HSE06 hybrid DFT gives Ni2RuW in I-4m2, #119 a density of states within about 0.2 eV of the Fermi level of 0.480 states/eV per atom and a mean Fermi velocity of 4.842 10⁵ m/s.